We ran LDA on r2SCAN+rVV10 geometries on a free-standing (110) film of 4 cation layers cut from rutile (P42/mnm) TiO2 (2×1 cell, with 2 × (O replaced by 2 F) on each face per 38 Å² cell) (remark: not checked against measurements; these methods wrongly put other TiO2 phases below rutile) and found that its energy relative to the bulk rutile (P42/mnm) phase and free HF and H2O at 0 K is -129.3 meV per cation.